Co2Pt3 (P4132, cubic) by r2SCAN → E_f -0.09 eV atom⁻¹
AuSbO (P-1) by r²SCAN+rVV10 → E_f -0.75 eV atom⁻¹
MoNSeO7 (P1, triclinic) by r²SCAN+rVV10 → E_f -1.06 eV atom⁻¹
Mo3B2 (P4/mbm, tetragonal) by r2SCAN → E_f -0.40 eV atom⁻¹
Sc4MgSi2 (Cmcm, orthorhombic) by r2SCAN → E_f -0.56 eV atom⁻¹
GaCrO3 (C2/m, monoclinic) by r²SCAN+U → E_f -2.28 eV atom⁻¹
BaV4Sb12 (Im-3) by r2SCAN → E_f -0.23 eV atom⁻¹
CrTaMo4Te6 (Pm, monoclinic) by r²SCAN+rVV10 → E_f -0.19 eV atom⁻¹
MgPdV2O6 (P1, triclinic) by r²SCAN+U → E_f -2.16 eV atom⁻¹
CuInAlTe4 (P-1, triclinic) by r²SCAN+rVV10 → E_f -0.36 eV atom⁻¹
MnFe2Ge2 (Pmma, orthorhombic) by r2SCAN → E_f -0.05 eV atom⁻¹
BiAlO3 (Pnma, orthorhombic), nonmagnetic calculation by r2SCAN → E_f -2.21 eV atom⁻¹
Al2Ge2O7 (P2/m) by r2SCAN → E_f -2.49 eV atom⁻¹
BeGa2Te2 (I41/amd, tetragonal) by r²SCAN+rVV10 → E_f -0.30 eV atom⁻¹
Be3Bi2P4 (P21212, orthorhombic) by r²SCAN+rVV10 → E_f -0.20 eV atom⁻¹
Al2CO5 (P-1) by r²SCAN+rVV10 → E_f -2.59 eV atom⁻¹